First-principles data

Crystal; Symmetry; System; Method; Result
tetragonal AlHCl; I4/mmm; -; DD-r²SCANH; theoretical bandgap energy 4.1 eV
rhombohedral CsRbHCl; R3m; +1.6% biaxial strain in the (0001) plane, other dimensions held; LDA; "strain-induced change in total energy 1.635 meV/atom; ⟨σ∥⟩ (tension positive) 0.497 GPa"